DFT results

Compound	Space group	System	Method	Remark	Surface energy [J/m²]
Hf2Ni9Sn	P-3m1	(10-10) surface, no spin	DFT-PBEsol	-	2.32
Cs2MnCl6	Fm-3m	(211) surface plane	r2SCAN+U+rVV10	may be polar	0.28